First-principles data

compound  space group  system  experiment  theory  result
B1 barium telluride  -  -1.5% [110] uniaxial strain  -  DFT (PBEsol)  ν (Hill average) 0.269; polycrystalline longitudinal elastic wave velocity v$_l$ 3.288 km/s; transverse wave speed c$_T$ in a polycrystalline solid 1.848 km/s; Debye temperature derived from elastic moduli 176.5 K
rock-salt SnTe  Fm-3m  -  Poisson's ratio = 0.3 (ultrasonic pulse echo), longitudinal speed of sound = 3.23 km/s (298 K), transverse speed of sound = 1750 m/s (ultrasonic pulse echo), Debye temperature = 150 K (rock salt, 300 K)  DFT (PBEsol)  ν (Hill average) 0.229; polycrystalline longitudinal elastic wave velocity v$_l$ 3.708 km/s; transverse wave speed c$_T$ in a polycrystalline solid 2.197 km/s; Debye temperature derived from elastic moduli 231.2 K
BN  F-43m  -  Poisson's ratio = 0.121 (cubic, 298 K, isotropic aggregate average from single-crystal elastic constants), Knoop hardness = 4700 kgf/mm² (cubic, 298 K), longitudinal speed of sound = 16000 m/s, or 16 km/s (zinc blende, orientational average, inelastic X-ray scattering), transverse speed of sound = 10780 m/s, or 10.78 km/s (zinc blende, average calculated from measured elastic moduli), Debye temperature = 1700 K (zincblende)  rev-vdW-DF2  ν (Hill average) 0.119; H$_V$ (empirical estimate) 57.91 GPa; polycrystalline longitudinal elastic wave velocity v$_l$ 15.98 km/s; transverse wave speed c$_T$ in a polycrystalline solid 10.51 km/s; Debye temperature derived from elastic moduli 1892 K
rock-salt titanium carbide  Fm$\bar{3}$m, No. 225  -  Poisson's ratio = 0.19 (face centered cubic), longitudinal speed of sound = 10.12 km/s (ceramic, ultrasonic pulse-echo), transverse speed of sound = 6.1 km/s (ceramic, 96% dense, pulse-echo ultrasonic), Debye temperature = 916 K (single crystal)  DFT (PBEsol)  ν (Hill average) 0.217; polycrystalline longitudinal elastic wave velocity v$_l$ 10.16 km/s; transverse wave speed c$_T$ in a polycrystalline solid 6.108 km/s; Debye temperature derived from elastic moduli 937.0 K
rock-salt cesium chloride  -  -  CsCl (CsCl structure, Pm-3m): longitudinal speed of sound = 2.839 km/s (polycrystal, derived from elastic constants and density, VRH average), transverse speed of sound = 1.585 km/s (polycrystal, derived from elastic constants and density, VRH average); CsCl (CsCl type, Pm-3m): Poisson's ratio = 0.265 (286 K, Hill average from single-crystal constants, ultrasonic pulse); CsCl (Pm-3m): Debye temperature = 175 K  DFT (PBE)  ν (Hill average) 0.289; polycrystalline longitudinal elastic wave velocity v$_l$ 2.656 km/s; transverse wave speed c$_T$ in a polycrystalline solid 1.447 km/s; Debye temperature derived from elastic moduli 136.1 K
antifluorite rubidium telluride  Fm$\bar{3}$m, No. 225  -  -  PET-OMAD-S (machine-learned potential)  ν (Hill average) 0.294; polycrystalline longitudinal elastic wave velocity v$_l$ 2.477 km/s; transverse wave speed c$_T$ in a polycrystalline solid 1.339 km/s; Debye temperature derived from elastic moduli 120.8 K
Sc$_3$ZnC  Pm$\bar{3}$m, No. 221  -  -  DFT (PBEsol)  ν (Hill average) 0.281; polycrystalline longitudinal elastic wave velocity v$_l$ 6.493 km/s; transverse wave speed c$_T$ in a polycrystalline solid 3.583 km/s; Debye temperature derived from elastic moduli 455.6 K
pyrite iron disulfide  Pa$\bar{3}$, No. 205  external pressure of 10 GPa  FeS2 (cubic, Pa-3) at ambient pressure: Debye temperature = 630 K (calorimetric); FeS2 (pyrite, Pa-3) at ambient pressure: Poisson's ratio = 0.16 (isotropic mean value for mineral), longitudinal speed of sound = 8.1 km/s (isotropic polycrystalline average), transverse speed of sound = 5.45 km/s  DFT (PBEsol)  ν (Hill average) 0.201; polycrystalline longitudinal elastic wave velocity v$_l$ 9.090 km/s; transverse wave speed c$_T$ in a polycrystalline solid 5.561 km/s; Debye temperature derived from elastic moduli 798.3 K
antifluorite potassium sulfide  -  -  -  DFT (PBEsol)  ν (Hill average) 0.290; polycrystalline longitudinal elastic wave velocity v$_l$ 4.272 km/s; transverse wave speed c$_T$ in a polycrystalline solid 2.325 km/s; Debye temperature derived from elastic moduli 241.8 K
diamond (carbon)  -  external pressure of 12 GPa  C (diamond, Fd-3m) at ambient pressure: Poisson's ratio = 0.07 (indenter), longitudinal speed of sound = 17.5 km/s, transverse speed of sound = 12300 m/s, Debye temperature = 1860 K (approximate value)  DFT (PBE)  ν (Hill average) 0.086; polycrystalline longitudinal elastic wave velocity v$_l$ 18.29 km/s; transverse wave speed c$_T$ in a polycrystalline solid 12.31 km/s; Debye temperature derived from elastic moduli 2260 K
B1 scandium phosphide  -  -  -  DFT (PBEsol)  ν (Hill average) 0.231; polycrystalline longitudinal elastic wave velocity v$_l$ 7.489 km/s; transverse wave speed c$_T$ in a polycrystalline solid 4.428 km/s; Debye temperature derived from elastic moduli 555.9 K
beryllium telluride  F$\bar{4}$3m, No. 216  external pressure of 4 GPa  -  DFT (PBEsol)  ν (Hill average) 0.258; polycrystalline longitudinal elastic wave velocity v$_l$ 4.988 km/s; transverse wave speed c$_T$ in a polycrystalline solid 2.850 km/s; Debye temperature derived from elastic moduli 342.9 K